Simulation summary

Q: What does HSE06 give for the (110) surface of ScZr3Cu4 (P4/mmm) (6.8 Å film) (remark: doubtful: it includes the strain energy of another functional's geometry)?
A: The surface energy γ is 1.60 J/m^2.

Q: What does r²SCAN give for the cubic HfRuFeGa (110) surface (F-43m, No. 216) (8.6 Å thick film)?
A: The surface energy γ is 1.79 J/m^2.

Task: estimate the r2SCAN+SOC result for the hexagonal tantalum diboride (10-11) surface (16.6 Å thick film).
Answer: surface energy γ 1.49 J/m^2

Q: What does r²SCAN give for the tetragonal RhPt2 (101) surface (I41/amd, No. 141) (7.6 Å thick film)?
A: The surface energy γ is 2.33 J/m^2.

Q: What does HSE06 give for the monoclinic Sc5SnTe5 (100) surface (C2/m, No. 12) (12.2 Å thick film) (remark: doubtful: it includes the strain energy of another functional's geometry)?
A: The surface energy γ is 1.02 J/m^2.

Task: estimate the rSCAN result for the tetragonal SrH4N2 (110) surface (I41/amd, No. 141) (9.6 Å thick film) (remark: doubtful: it includes the strain energy of another functional's geometry).
Answer: surface energy γ 0.37 J/m^2

Task: estimate the PBEsol result for the rhombohedral CdSn3Se4 (10-10) surface (R-3m, No. 166) (3.6 Å thick film).
Answer: surface energy γ 0.41 J/m^2

Q: What does SevenNet-l3i5 (machine-learned potential) give for the tetragonal BaSe2S (100) surface (P-421m, No. 113) (3.5 Å thick film)?
A: The surface energy γ is 0.30 J/m^2.

Task: estimate the r2SCAN+SOC result for the (100) surface of Y2ZrP3 (I4/mmm) (7.7 Å film) (remark: doubtful: it includes the strain energy of another functional's geometry).
Answer: surface energy γ 1.53 J/m^2

Q: What does PET-OMAD-S (machine-learned potential) give for the orthorhombic Ti5Ge (010) surface (Cmmm, No. 65) (19.1 Å thick film)?
A: The surface energy γ is 1.95 J/m^2.

Q: What does r²SCAN give for the (100) surface of SnSi4C (Imm2) (3.6 Å film)?
A: The surface energy γ is 0.82 J/m^2.

Q: What does PET-OMAD-S (machine-learned potential) give for the tetragonal ScBiSe (110) surface (P4/nmm, No. 129) (10.8 Å thick film)?
A: The surface energy γ is 0.45 J/m^2.